First-principles data

r2SCAN on HSE06 geometries gives Cr on Si's site in 4H-SiC (space group P63mc) (4H polytype, charge -1, spin 3/2, on the quasi-cubic site of Si, about Cs symmetry, nucleus: Si with 4 C at 1.85 to 1.91 Å, 3.12 Å from the atom with the most spin, mean of 2 alike) a Voronoi spin population of the atom of 0.016 electrons.
transition-state theory on optB88-vdW//r2SCAN+rVV10 predicts that HfCl4 adsorbed on a full inhibitor layer of aniline (bound by aniline → C6H6N* + ½ H2; 4.3 per nm²), less one molecule per cell, on bare NiAl(110) (0.92 nm² cell, gas at 10 Pa) (remark: not checked against measurements; with estimated vibrations) has a log10(equilibrium coverage) of the molecularly adsorbed species at 250 °C, as a fraction of sites and with reactions neglected of -5.8.
RPBE + dilute-defect thermodynamics gives a molybdenum antisite on the silicon site (Mo_Si) in Mo5Si3 (space group I4/mcm) (the 8h Si site) (remark: not checked against measurements) an effective E_f of the defect in stoichiometric material at low T of 1.02 eV.
hybrid DFT (HSE06) gives nitrogen incorporated in place of oxygen in an amorphous oxide of In, Ga and Zn in the atomic ratio 2:2:1 (at an O site originally bonded to Ga at 1.82 Å, Ga at 1.86 Å, Zn at 1.95 Å) (remark: a learned potential made the glass; not checked against measurements, and a related check on crystals missed; a single hole may be bound too weakly; one site in one model) a (+1/0) level's depth below the conduction band minimum of 0.95 eV, a (0/−1) level's depth below the conduction band minimum of 0.11 eV, a (+1/0) level relative to the valence band maximum of 1.52 eV and a (0/−1) level relative to the valence band maximum of 2.36 eV.
r2SCAN+rVV10 predicts that the reaction O-H* + Si2Cl6 → O-Si(SiCl3)Cl2* + HCl (first ligand exchange; SiCl3 = trichlorosilyl) on amorphous InGaZnO4 with 6.9 OH groups per square nanometer (1.16 nm² cell) (remark: a more strongly bound state lies off this path; one patch of a glass that a learned potential made) has a zero-point vibrational energy (ZPVE) correction to the barrier height, measured from the adsorbed state of -0.02 eV and a zero-point vibrational contribution to ΔE_ads in the pre-reaction state of 0.03 eV.
transition-state theory on r2SCAN+rVV10 gives thiophene adsorbed on bare Mo(110) slab (1.12 nm² cell, gas at 10 Pa) a log10(equilibrium coverage) of the molecularly adsorbed species at 250 °C, as a fraction of sites and with reactions neglected of 0.0.
scalar-relativistic PBE0 predicts that the Ca + Ir system (two neutral atoms in free space) (lowest electronic state found, relative to the separate atoms) (remark: not checked against measurements) has an interaction potential at an internuclear distance of 0.7 Å of 656.9 eV, an interaction potential at an internuclear distance of 0.8 Å of 383.1 eV and an interaction potential at an internuclear distance of 0.9 Å of 227.6 eV.
HSE06 (partly with r2SCAN force constants) + T-matrix and Boltzmann transport predicts that Te on Si's site in diamond cubic Si (space group Fd-3m) (charge +1, 1 unpaired electron, no free-carrier scattering, 1e20 defects/cm³, 300 K, relaxation-time approximation) (remark: the same calculation in r2SCAN missed its lab check on dopants that give free carriers; leaves out scattering by the defect's spin or reorientation; from a small supercell, whose images affect the defect strongly) has a cut-off frequency below which phonon modes account for 50% of the lattice heat conduction of 1.4 THz and a phonon mean-free-path threshold below which 50% of heat conduction occurs of 980 nm.
Experiment gives RhTi2 (I4/mmm) a = 3.078, c = 9.882 Å (MoSi2 type). DFT (r2SCAN) gives RhTi2 (space group I4/mmm) a unit-cell edge length a of 3.050 Å and a length of lattice vector c of 9.811 Å.
DFT (r2SCAN) predicts that wurtzite ZnO with Be on 8.33% of the cation sites ((0001) film at -1% biaxial strain, one quasi-random Zn44Be4O48 cell) (remark: not checked against measurements) has a cell parameter a of 3.156 Å and a unit-cell dimension along the c axis of 5.186 Å.
ωB97M-V//ωB97X-D3(BJ) predicts that the gas-phase dissociation SiMe3(SMe) → SiMe3 + SMe (remark: not checked against measurements) has a bond strength (BDE, 0 K) of 3.92 eV.
DFT (LDA) gives wurtzite AlN with Mg on 16.7% of the cation sites and Hf on 16.7% of the cation sites ((0001) film at +3% biaxial strain, one quasi-random Al32Mg8Hf8N48 cell) (remark: not checked against measurements) a √(C33^D/ρ) of 7.08 km/s.
r2SCAN+rVV10 on rev-vdW-DF2 geometries gives an ordered monolayer of the aminosilane C12H29NSi (O-H* + R-SiMe2(NMe2) → O-SiMe2R* + HNMe2, R = octyl) on β-Si3N4(0001) with 6.0 OH and 6.0 NH per nm² (2 molecules per nm², 1 per cell) (remark: this kind of calculation missed its lab check; such changes were mostly too negative) a surface-dipole contribution to the work function change on coating (vacuum-level step, no band bending) of -1.09 eV.
harmonic transition-state theory on r2SCAN+rVV10//rev-vdW-DF2 gives the RhF5* → RhF4* + F* step on the Si-terminated RhSi(011) slab (MnP prototype, axes b < a < c) (remark: the same calculation in rev-vdW-DF2 missed its lab check on barriers; the saddle is mainly another motion than the bond's breaking; further bonds break past the saddle) a decadic logarithm of the forward rate coefficient in s⁻¹ at 200 °C of 11.0, a decadic logarithm of the forward rate coefficient in s⁻¹ at 300 °C of 11.2, a decadic logarithm of the forward rate coefficient in s⁻¹ at 400 °C of 11.4 and a 300 °C reverse rate constant per site at unit coverages, log10(k/s⁻¹) of -9.7.
DFT (LDA) predicts that wurtzite Al0.67Sc0.33N doped with Ti (6.25% of cation sites), charge-compensated by cation vacancies (2.08% of cation sites) (stress-free, one quasi-random Al28Sc16Ti3N48 cell) (remark: the same calculation in r2SCAN+rVV10 missed its lab check) has a piezoelectric coupling coefficient kt^2 of 36.6 %.
DFT (r2SCAN) gives an excess fluorine atom in a-TaN (mean over cells) (remark: not checked against measurements; a learned potential made the glass) a zero-point correction to the solution energy at the most stable site (from F2 gas) of 0.03 eV.